Simulation summary

Formula  Space group  System  Functional  Remark  Result
MIM structure with a monoclinic HfO2(010) dielectric and TiN(001) electrodes  -  O atom (bonded to 1 Al at 1.84 Å and 2 Hf at 2.07 to 2.19 Å; bonded to the added Al; 2.2 Å into the monoclinic HfO2(010) from the electrode's outer plane) at Al on Ti's site (0.4 Å outside the electrode's outer plane) in a stack  PBEsol ΔSCF on r2SCAN geometries  atoms' shifts narrowly missed their lab check; one small model of the interface; the stack has a lower, rebuilt form; the shift's zero is unsure by a few tenths of an eV  binding-energy shift of the O 1s photoelectron line from its mean position in defect-free m-HfO2(010) at 3–5.5 Å from the metal -0.60 eV; initial-state component of the O 1s CLS vs. the mean line in pristine m-HfO2(010) at 3–5.5 Å from the metal -0.69 eV; final-state (screening) component of the O 1s binding-energy shift with respect to the mean peak position 3–5.5 Å from the metal in monoclinic HfO2(010) without the defect 0.09 eV
argutite (GeO2)  -  defect pair of a Si dopant on a Ge site and a Si dopant on a Ge site, charge 0, atom: O with 2 Si at 1.81 to 1.88 Å and 1 Ge at 1.90 Å, 1.8 Å from the defect  HSE06 ΔSCF on r2SCAN geometries  such values missed their lab check  ΔE_B(O 1s) relative to the perfect crystal 0.02 eV
amorphous oxide with a metal composition of In:Ga:Zn = 1:4:1  -  O atom (of a hydroxyl; neighbours Ga at 2.00 Å (which has 5 O), Zn at 2.00 Å (4 O), Zn at 2.12 Å (4 O); H at 0.981 Å; 0.98 Å from the defect) at interstitial H (charge -1; as a hydroxyl; nearest metals Zn at 2.4 Å, Ga at 2.5 Å, Zn at 2.6 Å, Ga at 2.6 Å and In at 3.1 Å)  HSE06 ΔSCF on r2SCAN geometries  a learned potential made the glass; metals trap two of the electrons, and in HSE06 such forms are almost never as stable as charge +1; includes a lasting rearrangement of the glass; without the cell's charged background, about 0.2 eV higher per unit of positive charge  O 1s BE shift vs. mean O BE of the defect-free film 1.09 eV
a-In-Zn-O (cation ratio In:Zn = 1:3)  -  O atom (of those within 4 Å) whose 1s level changes most at an O vacancy holding two H (charge 0)  r2SCAN ΔSCF  not checked against measurements; a learned potential made the glass; some sites include a lasting rearrangement of the glass  O 1s BE shift vs. the defect-free film's O mean (average of 7 sites) -0.34 eV; ΔBE(O 1s) relative to the O mean in the defect-free film (min of 7 sites) -0.99 eV; O 1s core-level binding energy shift relative to the O average in the defect-free film (maximum over 7 sites) 0.07 eV; O 1s binding energy shift scatter (1σ, 7 sites) 0.35 eV
all-amorphous Al2O3-on-InGaZnO4 stack  -  O atom (bonded to 2 Al at 1.69 to 1.82 Å and 1 Ga at 1.84 Å; 3.2 Å from the defect's centre; 0.1 Å into the amorphous Al2O3 from the interface) at an O vacancy with added F (charge +1; 0.7 Å into the amorphous Al2O3 from the interface) in a stack  PBEsol ΔSCF on HSE06 geometries  atoms' shifts narrowly missed their lab check; one small model of the interface; includes a wider rearrangement of the stack  O 1s chemical shift relative to the same atom in the absence of the defect 0.71 eV; initial-state part of the defect-induced O 1s BE shift (same atom, with vs. without the defect) 0.69 eV; screening part of the defect-induced O 1s core-level shift (same atom, with vs. without the defect) 0.02 eV
monoclinic HfO2(001) on amorphous SiO2  -  O atom (bonded to 2 Si at 1.61 to 1.62 Å with an angle of 129°; 4.8 Å from the defect's centre; 6.1 Å into the amorphous SiO2 from the other interface) at interstitial H (charge -1; 5.2 Å into the amorphous SiO2 from the interface) in a stack  HSE06 ΔSCF  atoms' shifts narrowly missed their lab check; one small model of the interface  O 1s chemical shift relative to the same atom in the absence of the defect -0.54 eV
monoclinic-phase HfO2(010) between two W(110) electrodes  -  O atom (bonded to 4 Hf at 2.12 to 2.29 Å; 4.0 Å from the defect's centre; 4.1 Å into the monoclinic HfO2(010) from the electrode's outer plane) at N on O's site (1.5 Å outside the electrode's outer plane) in a stack  r2SCAN ΔSCF  atoms' shifts narrowly missed their lab check; one small model of the interface; atoms move off their sites; the shift's zero is unsure by a few tenths of an eV  binding-energy shift of the O 1s photoelectron line from its mean position in defect-free m-HfO2(010) at 3–5.5 Å from the metal 0.49 eV
In2O3 (amorphous)  -  O atom (neighbours In at 2.11 Å (which has 5 O), In at 2.14 Å (5 O), In at 2.33 Å (6 O), In at 2.39 Å (6 O); 2.53 Å from the defect) at an O vacancy (charge +2; the missing O was bonded to 3 In; nearest metals In at 2.3 Å, In at 2.3 Å, In at 2.6 Å, In at 3.0 Å and In at 3.5 Å)  r2SCAN ΔSCF  not checked against measurements; a learned potential made the glass; includes a lasting rearrangement of the glass; without the cell's charged background, about 0.2 eV higher per unit of positive charge  O 1s BE shift vs. mean O BE of the defect-free film 0.18 eV
all-amorphous ZrO2-on-Al2O3 stack  -  O atom (bonded to 3 Zr at 2.02 to 2.65 Å; 5.3 Å from the defect's centre; 5.2 Å into the amorphous ZrO2 from the other interface) at an O vacancy (charge +2; 1.8 Å into the amorphous ZrO2 from the interface) in a stack  PBEsol ΔSCF on HSE06 geometries  atoms' shifts narrowly missed their lab check; one small model of the interface; includes a wider rearrangement of the stack  O 1s chemical shift relative to the same atom in the absence of the defect 0.49 eV; initial-state part of the defect-induced O 1s BE shift (same atom, with vs. without the defect) 0.52 eV; screening part of the defect-induced O 1s core-level shift (same atom, with vs. without the defect) -0.03 eV
bare monoclinic HfO2(-111)  -  O atom (bonded to C, and to Hf of the surface) of intact adsorbed acetone, coverage 0.76 per nm²  PBEsol ΔSCF on r2SCAN+rVV10 geometries  not checked against measurements; a bond of the surface opens  core-level O 1s binding-energy shift (relative to O bonded to C in gaseous acetone) -1.90 eV
amorphous oxide with a metal composition of In:Ga:Zn = 5:1:6  -  O atom (neighbours Zn at 1.97 Å (which has 4 O), In at 2.20 Å (3 O), In at 2.23 Å (6 O), In at 2.41 Å (6 O); 2.62 Å from the defect) at an O vacancy (charge 0; the missing O was bonded to 1 In and 2 Zn; nearest metals In at 1.3 Å, Zn at 1.7 Å, Zn at 2.7 Å, Zn at 2.8 Å and Zn at 3.2 Å)  LAK ΔSCF on r2SCAN geometries  not checked against measurements; a learned potential made the glass; includes a lasting rearrangement of the glass  O 1s BE shift vs. mean O BE of the defect-free film 0.14 eV
amorphous oxide with a metal composition of In:Ga:Zn = 1:3:6  -  random atom, undefected  LAK ΔSCF on r2SCAN geometries  not checked against measurements; a learned potential made the glass  mean O 1s binding-energy shift of the 6 sites coordinated by 1 In and 3 Zn, referenced to the mean for O in the defect-free film -0.36 eV; avg. ΔBE(O 1s) (3 sites bonded to 4 Zn, vs. mean O BE of the defect-free film) -0.06 eV; Zn 2p BE shift vs. the defect-free film's Zn mean (average of 16 sites) 0.05 eV; ΔBE(Zn 2p) relative to the Zn mean in the defect-free film (min of 16 sites) -0.53 eV; Zn 2p core-level binding energy shift relative to the Zn average in the defect-free film (maximum over 16 sites) 0.63 eV; Zn 2p binding energy shift scatter (1σ, 16 sites) 0.33 eV
beta-Ga2O3  #12  defect pair of a Mg dopant on a Ga site and a Hf dopant on a Ga site, charge 0, on the Ga site with 6 O at 1.94 to 2.07 Å, atom: O with 2 Ga at 1.86 to 2.02 Å, 1 Hf at 2.10 Å and 1 Mg at 2.19 Å, 2.1 Å from the defect  HSE06 ΔSCF on r2SCAN geometries  such values missed their lab check  O 1s XPS chemical shift vs. the equivalent site in the defect-free crystal -0.01 eV; O 1s BE shift referenced to the mean over O sites in the pristine host 0.09 eV
monoclinic HfO2(010) sandwiched between Mo(110) electrodes with 5.6 additional O atoms/nm²  -  O atom (bonded to 1 Hf at 1.97 Å and 2 Mo at 2.00 to 2.08 Å; 4.1 Å from the defect's centre; 1.2 Å outside the electrode's outer plane) at Al on Hf's site (3.3 Å into the monoclinic HfO2(010) from the electrode's outer plane) in a stack  PBEsol ΔSCF on r2SCAN geometries  atoms' shifts narrowly missed their lab check; one small model of the interface; atoms move off their sites; the shift's zero is unsure by a few tenths of an eV  binding-energy shift of the O 1s photoelectron line from its mean position in defect-free m-HfO2(010) at 3–5.5 Å from the metal -0.12 eV; initial-state component of the O 1s CLS vs. the mean line in pristine m-HfO2(010) at 3–5.5 Å from the metal 0.52 eV; final-state (screening) component of the O 1s binding-energy shift with respect to the mean peak position 3–5.5 Å from the metal in monoclinic HfO2(010) without the defect -0.64 eV
a-Ga-Zn-O (cation ratio Ga:Zn = 2:1)  -  O atom (neighbours Ga at 1.80 Å (which has 4 O), Ga at 1.83 Å (4 O), Zn at 2.22 Å (5 O); 3.14 Å from the defect) at an O vacancy holding one H (charge +1; as H on metal; the missing O was bonded to 3 Ga; nearest metals Ga at 1.8 Å, Ga at 1.9 Å, Ga at 2.8 Å, Ga at 3.5 Å and Ga at 3.7 Å)  r2SCAN ΔSCF  not checked against measurements; a learned potential made the glass; includes a lasting rearrangement of the glass; without the cell's charged background, about 0.2 eV higher per unit of positive charge  O 1s BE shift vs. mean O BE of the defect-free film -0.23 eV
amorphous HfO2 on amorphous In3GaZn2O8  -  added O atom (bonded to 2 Zn at 1.98 to 2.01 Å and 2 In at 2.13 to 2.29 Å; 0.8 Å into the amorphous In3GaZn2O8 from the interface) at interstitial O (charge -2; 0.8 Å into the amorphous In3GaZn2O8 from the interface) in a stack  r2SCAN ΔSCF on HSE06 geometries  atoms' shifts narrowly missed their lab check; one small model of the interface; includes a wider rearrangement of the stack  ΔE_B(O 1s) referenced to the average line position inside the a-In3GaZn2O8 layer without the defect -0.68 eV
amorphous oxide with a metal composition of In:Ga:Zn = 2:1:2  -  O atom (neighbours Ga at 1.93 Å (which has 4 O), Ga at 1.95 Å (3 O), Zn at 2.01 Å (4 O), In at 2.55 Å (6 O); 3.16 Å from the defect) at interstitial H (charge -1; as H on metal; nearest metals Ga at 1.6 Å, Ga at 1.9 Å, Zn at 3.1 Å, In at 3.1 Å and Ga at 3.4 Å)  HSE06 ΔSCF on r2SCAN geometries  not checked against measurements; a learned potential made the glass; usually not the lowest form at this charge; includes a lasting rearrangement of the glass; without the cell's charged background, about 0.2 eV higher per unit of positive charge  O 1s BE shift vs. mean O BE of the defect-free film 0.89 eV
amorphous oxide with a metal composition of In:Ga:Zn = 1:1:2  -  O atom (of those within 4 Å) whose 1s level changes most at an O vacancy (charge +2)  LAK ΔSCF on r2SCAN geometries  not checked against measurements; a learned potential made the glass; without the cell's charged background, about 0.2 eV higher per unit of positive charge; some sites aren't minima in HSE06; most sites include a lasting rearrangement of the glass  O 1s BE shift vs. the defect-free film's O mean (average of 35 sites) 0.34 eV; ΔBE(O 1s) relative to the O mean in the defect-free film (min of 35 sites) -0.95 eV; O 1s core-level binding energy shift relative to the O average in the defect-free film (maximum over 35 sites) 1.11 eV; mean O 1s binding-energy shift of the 3 sites coordinated by 1 Ga and 2 Zn, referenced to the mean for O in the defect-free film 0.18 eV; mean O 1s binding-energy shift of the 5 sites coordinated by 1 Ga and 3 Zn, referenced to the mean for O in the defect-free film 0.74 eV; mean O 1s binding-energy shift of the 3 sites coordinated by 2 In and 2 Zn, referenced to the mean for O in the defect-free film 0.35 eV
α-Al2O3  R-3c  Ca on Al's site next to F on O's site, charge 0, atom: O with 3 Al at 1.78 to 1.92 Å and 1 Ca at 2.06 Å, 2.1 Å from the defect  HSE06 ΔSCF on r2SCAN geometries  such values missed their lab check  ΔE_B(O 1s) relative to the perfect crystal -0.70 eV
amorphous In-Ga-Zn oxide (In:Ga:Zn = 10:1:1)  -  O atom (neighbours Ga at 1.88 Å (which has 4 O), In at 2.17 Å (5 O), Zn at 2.25 Å (4 O), In at 2.33 Å (6 O); 2.38 Å from the defect) at an O vacancy holding one H (charge +1; as H on metal; the missing O was bonded to 2 Ga and 1 Zn; nearest metals Ga at 1.8 Å, Zn at 1.9 Å, Ga at 2.8 Å, Ga at 3.2 Å and In at 3.5 Å)  HSE06 ΔSCF on r2SCAN geometries  not checked against measurements; a learned potential made the glass; without the cell's charged background, about 0.2 eV higher per unit of positive charge  O 1s BE shift vs. mean O BE of the defect-free film 0.61 eV
amorphous In-Ga-Zn oxide (In:Ga:Zn = 2:1:3)  -  O atom (of a hydroxyl; neighbours Zn at 2.05 Å (which has 4 O), Zn at 2.13 Å (4 O), In at 2.29 Å (6 O); H at 0.967 Å; 0.97 Å from the defect) at interstitial H (charge -1; as a hydroxyl; nearest metals Zn at 2.5 Å, Zn at 2.6 Å, In at 2.8 Å, Ga at 3.0 Å and In at 3.2 Å)  r2SCAN ΔSCF  a learned potential made the glass; it may ionize in a larger cell; metals trap two of the electrons, and in HSE06 such forms are almost never as stable as charge +1; includes a lasting rearrangement of the glass; without the cell's charged background, about 0.2 eV higher per unit of positive charge  O 1s BE shift vs. mean O BE of the defect-free film 1.65 eV
La-doped HfO2/SiO2 dielectric stack on the (001) surface of silicon  -  O atom (bonded to 2 Si at 1.64 Å with an angle of 142°; 2.1 Å from the defect's centre; at the Si/SiO2 interface at the channel's lower face) at a Si dangling bond (backed by two Si and one O) with added Cl (charge 0; 0.4 Å into the amorphous SiO2 from the Si/SiO2 interface at the channel's lower face) in a stack  HSE06 ΔSCF  atoms' shifts narrowly missed their lab check; one small model of the interface  O 1s chemical shift relative to the same atom in the absence of the defect 0.06 eV
hydroxylated hexagonal La2O3(0001) (10.0 OH/nm²)  -  surface O atom (bonded to 5 La; 3.3 Å below the adsorbate-free surface's top heavy atom) beside the adsorbed product of the step O-H* + AlCl3 → O-AlCl2* + HCl, adsorbed at an areal density of 0.83/nm²  HSE06 ΔSCF on r2SCAN+rVV10 geometries  its lab check passed, but had no case like this; one of several forms of this termination; the surface is metastable, as it has a lower form; the substrate's O line converged slowly; the product may have lower forms; a little less sure, as it converged slowly  XPS chemical shift of O 1s from the substrate component -0.50 eV
a-In-Zn-O (cation ratio In:Zn = 2:1)  -  O atom (neighbours In at 2.07 Å (which has 5 O), In at 2.08 Å (6 O), In at 2.14 Å (6 O), Zn at 2.20 Å (5 O)), undefected host, quenched structure no. 8  LAK ΔSCF on r2SCAN geometries  not checked against measurements; a learned potential made the glass  O 1s BE shift vs. mean O BE of the defect-free film -0.59 eV